DFT results

PET-MAD-S 1.6+D3(BJ) (machine-learned potential) gives ordered CdSe0.5S0.5 (P3m1, No. 156) (1 + 1 superlattice) a mean lattice thermal conductivity at 300 K of 6.730 W/(m K), a lattice thermal conductivity across the c axis at 300 K of 6.784 W/(m K), a lattice thermal conductivity along the c axis at 300 K of 6.622 W/(m K) and a mean lattice thermal conductivity at 300 K with a single isotope of each element of 6.916 W/(m K).
vdW-DF2 gives AcSBr (P4/nmm, No. 129) (+1.2% uniaxial strain along [001]) a theoretical smallest direct gap of 3.346 eV.
B1WC predicts that 4H-ZnS (P6_3mc, No. 186) (+1.2% uniaxial strain along [11-20]) has a theoretical smallest direct gap of 3.198 eV. Experiment gives unstrained ZnS (4H, P63mc) a band gap of 3.85 eV.
DFT-PBEsol predicts that AgAlSeTe (I2_12_12_1, No. 24) has a volume of 27 Å³/atom.
PET-MAD-S 1.6+D3(BJ) (machine-learned potential) predicts that MgCd2F6 (P-31m, No. 162) (remark: without LO-TO splitting) has a highest zone-center phonon of 473 cm-1.
DFT (LDA) gives CuAlSTe (Cc, No. 9) a theoretical band gap of 1.6 eV.
PET-OMat-S (machine-learned potential) predicts that Ge4C (R3m, No. 160) (+1% biaxial strain in the (0001) plane) has a volume of 19 Å³/atom.
DFT-r2SCAN predicts that In3AlAs4 (R3m) (remark: without LO-TO splitting) has a highest zone-center phonon of 358 cm-1.
DFT-PBEsol predicts that CoPdNi4 (P3m1, No. 156) has a theoretical band gap of 0.0 eV.
r2SCAN+D3(BJ) predicts that ZnZrF6 (R-3, No. 148) has a volume of 14 Å³/atom.
r2SCAN+rVV10 predicts that MoPt3 (I4/mmm) has a density of states within about 0.2 eV of the Fermi level of 0.709 states/eV per atom and a mean Fermi velocity of 4.636 10⁵ m/s.
r2SCAN+rVV10 predicts that RbAg2AuS2 (C2/m, No. 12) has a formation energy of -0.5 eV/atom.